r²SCAN gives AlIrTcTa [P-43m] a calculated density of 13.88 g/cm3, a nearest-neighbor distance averaged over all atoms of 2.660 Å and a length of lattice vector a of 6.200 Å.